{"compound": "RuTa3", "space_group": "Pm-3n", "system": "lattice parameters set to Mo3Ru values", "method": "GGA-PBEsol", "phonon-limited resistivity at 300 K [μΩ cm]": 17.8}
{"compound": "Ga2AgHf", "space_group": "P4/mmm", "method": "GGA-PBEsol", "phonon-limited resistivity at 300 K [μΩ cm]": 14.1}